{"formula": "orthorhombic Ca₃Se₂S", "sg": "Immm, No. 71", "xc": "r2SCAN+rVV10 shifted to the HSE06 gap", "photon energy hν at the 1 per micron onset of direct absorption [eV]": 3.90, "calculated offset of the absorption onset above the band gap [eV]": 0.88, "photon energy hν at the 10 per micron onset of direct absorption [eV]": 4.08, "linear absorption coefficient (direct transitions, 589 nm) [per μm]": 0.00, "limiting efficiency of a 0.5-micrometre-thick solar cell based on the direct absorption spectrum [%]": 0.1}
{"formula": "Ba3LaInW2O12", "sg": "R3m", "xc": "HSE", "calculated band gap [eV]": 4.48}
{"formula": "rhombohedral In₄Ir₃", "sg": "R3̄m, No. 166", "xc": "r²SCAN", "remark": "metallic, and in good metals electrons carry most of the heat", "Pugh's ratio B/G": 2.77, "longitudinal sound velocity [km/s]": 4.22, "speed of sound (transverse waves) [km/s]": 2.09, "Debye-averaged speed of sound [km/s]": 2.34, "Debye temp. [K]": 263, "minimum lattice thermal conductivity κ_min [W/m-K]": 0.67}
{"formula": "hexagonal Mg₃N₂", "sg": "P6₃/mmc, No. 194", "xc": "r²SCAN", "energy separation ΔE to the next valence band [eV]": 0.00}